DFT results

Compound; Symmetry; System; Functional; Remark; Result
chromium tetraphosphide; #15; (001) face, 7.9 Å film; DFT (r2SCAN); doubtful; "density of states within about 0.2 eV of the Fermi level 0.259 states/eV per atom; spin polarisation near the Fermi level 75.62 %; largest spin moment on one atom 2.684 μB"
Al2La3Mg; #123; -; DFT (PBEsol); -; "density of states within about 0.2 eV of the Fermi level 0.839 states/eV per atom; shear modulus (Hill average) 22.93 GPa; Young's modulus (Hill average) 58.83 GPa; elastic constant C11 60.50 GPa; elastic constant C12 34.71 GPa; elastic constant C13 40.46 GPa"
Al3AgY4; #123; -; DFT (r2SCAN); -; density of states within about 0.2 eV of the Fermi level 0.553 states/eV per atom
RuPt5Pd4; P4/mmm; (110) surface, 5.8 Å film; HSE12s; -; density of states within about 0.2 eV of the Fermi level 0.785 states/eV per atom
IrSrSi; #129; -; r²SCAN-L; -; density of states within about 0.2 eV of the Fermi level 0.495 states/eV per atom
In2Ti6N; #164; (10-10) face, 5.1 Å film; HSE12s; -; density of states within about 0.2 eV of the Fermi level 0.930 states/eV per atom
TaZrHf2S8; #12; sheet, 1 layer; rev-vdW-DF2; -; density of states within about 0.2 eV of the Fermi level 0.392 states/eV per atom
SnPt5; #65; (010) face, 11.9 Å film; TM; -; density of states within about 0.2 eV of the Fermi level 0.824 states/eV per atom
Rh4Fe; #139; (001) face, 9.2 Å film; DFT (r2SCAN); "not the ground state; doubtful"; "density of states within about 0.2 eV of the Fermi level 1.458 states/eV per atom; spin polarisation near the Fermi level -1.02 %; largest spin moment on one atom 3.244 μB"
TaVO4; #14; (001) face, 7.5 Å film; DFT (PBEsol); -; "density of states within about 0.2 eV of the Fermi level 0.319 states/eV per atom; spin polarisation near the Fermi level 99.62 %; largest spin moment on one atom 1.663 μB"
RhNb; #11; (010) face, 9.1 Å film; hybrid DFT (HSE06); -; density of states within about 0.2 eV of the Fermi level 0.815 states/eV per atom
PtCo; -; (001) film, about 7 Å thick, with Pd for the outermost Pt; r²SCAN+SOC; -; "density of states within about 0.2 eV of the Fermi level 0.984 states/eV per atom; largest spin moment on one atom 2.034 μB; largest orbital moment on one atom, in size 0.086 μB"